Simulation summary

r2SCAN+rVV10 gives a P2TeSe2(1 0 -1) slab (space group C2/m) a specific surface energy of 0.28 J m-2. G₀W₀@r2SCAN predicts that AlPd4 (space group P2_13) has a G0W0 electron lifetime at 2 eV of 8.8 fs, a hot-electron inelastic mean free path at 2 eV calculated with G0W0 of 4.5 nm, a hot-electron inelastic mean free path at 5 eV calculated with G0W0 of 1.1 nm, a G0W0 quasiparticle lifetime of holes 2 eV below the Fermi level of 2.5 fs and a hole λ_inel (2 eV, G₀W₀) of 0.2 nm. r2SCAN+U gives trirutile Fe2LiF6 (space group P4_2nm) a magnetic moment of 0.00 μ_B/atom. the Boltzmann equation for a metal (r2SCAN, scaled by Ziman's formula, with PBEsol's spin-orbit correction) predicts that Hf3O (space group R-3c) has a r2SCAN Ziman electron-phonon resistivity at 77 K, SOC-corrected where applicable of 8.80 μΩ-cm. DFT-r2SCAN predicts that Fe4Zr3Si4 (space group Immm) has a largest local moment of 2.22 μ_B, a saturation magnetization of 0.00 T, an absolute DOS spin polarization at EF of 0.00 % and a ferromagnetic stabilization energy relative to the lowest competing magnetic order of -24 meV per magnetic atom. DFT-r2SCAN gives Mn2BaP2 (space group I4/mmm) a phonon mean free path at 50% cumulative lattice thermal conductivity at 300 K (BTE, r2SCAN) of 22.8 nm and a 4ph scattering rate Γ_4ph normalised by the total rate for heat-carrying modes at 300 K (BTE with r2SCAN force constants) of 10.7 %. r2SCAN+rVV10 gives NaIn2Ga (space group Pnma) a magnetic moment of 0.00 μ_B/atom. DFT-r2SCAN predicts that Cu2Ti3 (space group I4/mmm) has a volume of 14.9 Å3/atom.